First-principles data

[r2SCAN] MnFe4N5 in Imm2: calculated band gap = 0.00 eV
[r2SCAN+rVV10] orthorhombic BaSrAu2As2(110) surface in Pnnm: surface energy = 0.83 J/m²
[r2SCAN] orthorhombic CaMo3N5 in Pma2, spin-paired calculation: density = 6.16 g/cm³, cohesive energy = 5.46 eV/atom, states at Fermi level = 0.583 per eV per atom
[r2SCAN+U] cubic RbAgNiF6(100) surface in F-43m: surface energy = 0.48 J/m²
[r2SCAN] rhombohedral LuFe3(01-12) surface in R-3m: work function = 3.57 eV
[r2SCAN] Ru2WReO8 in Pnn2: magnetic moment = 0.00 μB per atom
[r2SCAN+U+rVV10] monoclinic FeZrF7 in C2/m: volume = 12.6 Å³ per atom
[HSE06] Li2CaPaF8 in I-4: calculated band gap = 3.36 eV